Simulation summary

With r2SCAN molecular dynamics, we obtain for one impact of a neutral 25 eV Ar atom on Cl-covered α-cristobalite SiO2(101) (4.9 Cl atoms/nm²) (θ = 0°, impact point 0.1 Å from the uppermost Si atom, impact parameter 0.79 Å to an Cl at +1.9 Å and 0.10 Å to an Si at 0 Å relative to the top, T_s = 0 K) (remark: one trajectory, not a mean) an energy of the most energetic Cl recoil in the target of 13.36 eV.

With r2SCAN molecular dynamics, we obtain for one impact of a neutral 15 eV Ar atom on GaN(0001) with 75% of a monolayer of Cl, counted per top Ga atom (0° incidence, line of flight 1.42 Å from Cl located 1.8 Å above the top and 0.16 Å from Ga located 0.1 Å under the top, surface temperature 0 K) (remark: one trajectory, not a mean) an energy of the most energetic Cl recoil in the target of 4.10 eV.